The etch step *MoO2 + *Cl → MoO2Cl(g) (the Mo is an adatom, and takes Cl from the terrace) on Mo(110) with 5.4 Cl per nm² on its terrace (1.12 nm² cell) was studied in rev-vdW-DF2//r2SCAN+rVV10 (remark: not checked against measurements; the open-shell product is less sure), where its desorption energy of the gaseous product from its lowest adsorbed form found equals 4.91 eV.
Al(CH<sub>3</sub>)<sub>3</sub> on CH<sub>3</sub>-precovered Ru(0001) (5.9 CH<sub>3</sub>/nm²) (1.02 nm² cell) was studied in optB88-vdW//rev-vdW-DF2 (remark: the same calculation in rev-vdW-DF2 missed its lab check on clean surfaces; the layer rearranges into a higher form than its reference, and a lower one may exist), where its ΔE<sub>ads</sub> (negative for stable adsorption) equals -1.25 eV.
A gain peak (mostly the antisymmetric stretch of H bonded to B and Si) in the infrared difference spectrum (after less before, reacting groups only, field normal to the surface, 20 cm-1 line width) of the step B2H6(g) → BH3* + BH3(g) (at the two atoms of one dimer (bare Si and bare Ge)) on otherwise H-passivated Si(001)-(2×1) surface (2.4 nm² cell) was studied in r2SCAN+rVV10 (remark: not checked against measurements; this method's intensities are noisy on Si and Ge, and weak ones by twofold or more; the product may have lower forms), where its gain in integrated IR intensity per cell, taken as that of one line of matching height equals 4.2 km/mol.
Ta2/Ti(0001) (lowest form found, unreacted with the surface) was studied in RPBE (remark: the same calculation in r2SCAN+rVV10 missed its lab check; the slab's magnetism may be an artefact), where its energy gain per atom on clustering of isolated adatoms (positive if clustering is favourable) equals 0.47 eV, its single-atom removal energy, referenced to an isolated adatom on the surface equals 0.94 eV, its formation energy per atom relative to the bulk metal equals 1.49 eV and its per-atom atomization energy of the supported cluster, to free atoms and the bare surface equals 5.99 eV.
Within harmonic transition-state theory on r2SCAN+rVV10//rev-vdW-DF2, W(CH3)Br4(a) → WBr4(a) + CH3(a) on the tungsten (110) surface (remark: the same calculation in rev-vdW-DF2 missed its lab check on barriers; the saddle has no imaginary mode on a rigid slab; a reactant or product has no intact minimum; further bonds break past the saddle) is found to have a base-10 logarithm of the per-site reverse rate constant in s⁻¹ at 300 °C and unit coverages of 2.8.
Within PBEsol (partly with r2SCAN force constants) + T-matrix, interstitial F in diamond-cubic Ge (space group Fd-3m) (charge -1) (remark: not checked against measurements; the host's gap nearly or wholly closes in this functional) is found to have a resonant frequency of phonon–defect scattering of 1.7 THz.
Within HSE06+rVV10 on r2SCAN+rVV10 geometries, one Pb atom on free-standing graphene with a 21.8° tilt boundary of pentagons and heptagons (remark: the same calculation in r2SCAN+rVV10 missed its lab check) is found to have an adsorption energy at the most stable site, relative to the isolated atom (positive = bound) of 0.87 eV, a transition-state energy relative to the isolated atom, for passage through the sheet of 9.32 eV, a ΔE at the most stable site, relative to an adatom on the defect-free sheet of -0.41 eV and an energy of the penetration transition state referenced to the adatom on the pristine sheet of 9.78 eV.
Within PBE0-D3(BJ)//ωB97X-D3(BJ), the loss of O⁻ from InOI on gas-phase electron attachment to leave neutral InI (remark: not checked against measurements) is found to have a 0 K thermochemical limit for the reaction of 0.84 eV.
Within GGA-PBEsol, a Sc-on-Al antisite in L12 ScAl<sub>3</sub> (remark: not checked against measurements) is found to have a relaxation volume of 11.1 Å³, a lowest (most negative or least positive) strain derivative of the formation energy among defect orientations, (001) biaxial tension of -104 meV/%, a biaxial strain coefficient of the defect formation energy ((001) plane, tensile positive), highest value over all orientations of -89 meV/%, a dE_f/dε for uniaxial stress ∥ [100] (ε > 0 in tension, min. over orientations) of -49 meV/% and a dE_f/dε for uniaxial stress ∥ [100] (ε > 0 in tension, max. over orientations) of -37 meV/%.
Within r²SCAN, F on O's site next to N on O's site in InGaZnO4 (space group P2/m) (with its cations ordered, in its lowest form at each charge) (remark: not checked against measurements) is found to have a relaxation volume in charge state 0 of 2.8 Å³, a slope of the defect formation energy versus biaxial strain in the (001) plane (tensile positive) for charge state 0 of -50 meV/% and a strain derivative of the defect formation energy under uniaxial tension along [100], charge state 0 of -28 meV/%.
polar orthorhombic Hf<sub>0.5</sub>Zr<sub>0.5</sub>O<sub>2</sub> (space group 29) with cation-site Sc at 6.25% and compensating O vacancies on 1.56% of the O sublattice (stress-free, one quasi-random Hf15Zr15Sc2O63 cell, single domain, axis 1 the long one and 3 along the polarization as counted from fluorite) was studied in GGA-PBEsol (remark: not checked against measurements), where its e<sub>33</sub> equals -1.26 C/m², its e<sub>31</sub> equals -1.29 C/m², its e<sub>32</sub> equals -1.45 C/m², its e<sub>15</sub> equals -0.20 C/m² and its e<sub>24</sub> equals 0.70 C/m².
a lone Rh ad-atom directly on InP(110), with no layer in between was studied in transition-state theory on rev-vdW-DF2 with r2SCAN+rVV10's prefactor (remark: the same calculation in r2SCAN+rVV10 missed its lab check on barriers; it lies within the top layers, so is no ordinary adatom), where its k<sub>hop</sub> per path along the easiest direction (T = 25 °C) equals 16000 s⁻¹, its k<sub>hop</sub> per path along the easiest direction (T = 100 °C) equals 690000 s⁻¹, its k<sub>hop</sub> per path along the easiest direction (T = 250 °C) equals 5e+07 s⁻¹ and its k<sub>hop</sub> per path along the easiest direction (T = 400 °C) equals 5.5e+08 s⁻¹.